{"compound": "rutile TiO₂ with 2 Ti replaced by Al and 2 interstitial lithium in a supercell of 8 formula units", "system": "lowest arrangement found, stress-free, space group C2, the ideal rutile cell's axes a ≤ b, single domain at 0 K and fixed strain", "method": "DFT-LDA", "remark": "the same calculation in r2SCAN+rVV10 missed its lab check; undoped rutile TiO2 comes out much too soft", "static relative permittivity εr (lowest principal value)": 28.1, "second-largest principal static dielectric constant": 36.6, "largest principal component of the total (electronic + ionic) static dielectric tensor": 61.1}
{"compound": "α-quartz SiO₂", "system": "Sn–O complex (Sn_Si–Oᵢ), charge +1, spin 1/2, about C1 symmetry, nucleus: Si with 4 O at 1.59 to 1.62 Å, 5.17 Å from the atom with the most spin", "method": "DD-PBE0 on HSE06 geometries", "remark": "the isotropic part lacks core polarization", "isotropic ²⁹Si hyperfine parameter A_iso [MHz]": 0.43, "axial component b of the ²⁹Si hyperfine tensor (A∥ = a + 2b) [MHz]": -0.13}